Computed values

| Crystal | Symmetry | Theory | Single-crystal elastic constant C33 [GPa] | Single-crystal elastic constant C44 [GPa] | Poisson's ratio (Hill) | Longitudinal sound velocity vl (polycrystalline) [km/s] | Polycrystalline shear wave velocity [km/s] | Debye temperature from elastic constants [K] |
|---|---|---|---|---|---|---|---|---|
| Hf2AlO | P63/mmc | WC | 235.8 | 104.0 | 0.264 | 5.048 | 2.857 | 381.4 |